According to transition-state theory on r2SCAN+rVV10, the reaction SiMe3(NMe2) → C5H14NSi* + H* (by C-H scission; SiMe3(NMe2) = (dimethylamino)trimethylsilane) on clean (111) facet of Ir (supercell area 1.02 nm², p_gas = 10 Pa) (remark: this method missed its lab check on sticking probabilities) has an Arrhenius activation energy of the reaction from the adsorbed state at 250 °C of 0.28 eV, a log10 of the prefactor of the reaction from the adsorbed state in s⁻¹ at 250 °C of 11.6, a log10 of the surface reaction rate constant relative to the adsorbed state, k in s⁻¹, T = 250 °C of 8.9, a log10 kr (reverse reaction, kr in s⁻¹) at 250 °C of 4.9 and a log10 of the reaction probability per surface collision at 250 °C of 0.0.